Simulation summary

With r²SCAN+rVV10, we obtain for Cs2HfCl4F2 (C2/m, no. 12) a ΔE(VB1–VB2) of 0.04 eV.

Calculations on H2TeCl6 (C2/c, no. 15) with r²SCAN+rVV10 yield a ΔE(VB1–VB2) of 0.25 eV.

With r²SCAN+rVV10, we obtain for Tl4Sm3ErS8 (R-3m, no. 166) a ΔE(VB1–VB2) of 0.68 eV.

Calculations on ZnSc2S4 (Pnma, no. 62) with r2SCAN meta-GGA yield a ΔE(VB1–VB2) of 0.00 eV.

Calculations on Li3RhF6 (R-3) with r2SCAN meta-GGA yield a ΔE(VB1–VB2) of 0.00 eV.

With r²SCAN+rVV10, we obtain for Sr4Se3S (P2/c) a ΔE(VB1–VB2) of 0.00 eV.

Calculations on Pb3(SeO3)2I2 (C2/c) with r2SCAN meta-GGA yield a ΔE(VB1–VB2) of 0.00 eV.

Calculations on In4Te3 (Pnnm, no. 58) with r²SCAN+rVV10 yield a ΔE(VB1–VB2) of 0.20 eV.

Calculations on C5H8F4N2O (C2/c) with r²SCAN+rVV10 yield a ΔE(VB1–VB2) of 0.00 eV.

With r²SCAN+rVV10, we obtain for CeTbAgS4 (Imma) a ΔE(VB1–VB2) of 0.00 eV.

Calculations on Tb3SbO7 (Cmcm, no. 63) with r2SCAN meta-GGA yield a ΔE(VB1–VB2) of 0.09 eV.

Calculations on TlHIBr (R3m, no. 160) with r²SCAN+rVV10 yield a ΔE(VB1–VB2) of 0.52 eV.

With r²SCAN+rVV10, we obtain for Mg2SeBr2 (R-3m) a ΔE(VB1–VB2) of 0.00 eV.

Calculations on K2Ge(OH)6 (R-3, no. 148) with r2SCAN meta-GGA yield a ΔE(VB1–VB2) of 0.00 eV.

With r2SCAN meta-GGA, we obtain for Pb4Ti3TeO13 (R3m, no. 160) a ΔE(VB1–VB2) of 0.00 eV.

With r2SCAN meta-GGA, we obtain for FrClF4 (C2/c, no. 15) a ΔE(VB1–VB2) of 0.00 eV.

Calculations on K2Zn2O3 (P21/c) with r2SCAN meta-GGA yield a ΔE(VB1–VB2) of 0.06 eV.

With r2SCAN meta-GGA, we obtain for CaAgAlF6 (P-31c, no. 163) a ΔE(VB1–VB2) of 0.00 eV.

Calculations on Zr2Pt2InSb (I-42d) with r2SCAN meta-GGA yield a ΔE(VB1–VB2) of 0.00 eV.

With r²SCAN+rVV10, we obtain for YAuTe2 (Cm) a ΔE(VB1–VB2) of 0.23 eV.

Calculations on KMgAs (P4/nmm, no. 129) with r²SCAN+rVV10 yield a ΔE(VB1–VB2) of 0.00 eV.

With r²SCAN+rVV10, we obtain for Ba2TeCl2 (P-3m1) a ΔE(VB1–VB2) of 0.00 eV.

Calculations on C7H24NNaO5S2 (P-1, no. 2) with r²SCAN+rVV10 yield a ΔE(VB1–VB2) of 0.00 eV.

Calculations on Pr2GeBrCl (P3m1, no. 156) with r²SCAN+rVV10 yield a ΔE(VB1–VB2) of 0.00 eV.